Simulation summary

C$_3$Ta$_2$Ti (001) surface (Immm), 4.7 Å film by PET-MAD-S 1.6 (machine-learned potential) => surface energy 4.18 J/m2